## Ag2ScBSe4 (I-4)
HSE06 results
calculated lowest direct band-gap energy E<sub>dir</sub>: 2.730 eV
hole eff. mass (directional harmonic avg.): 1.511 m₀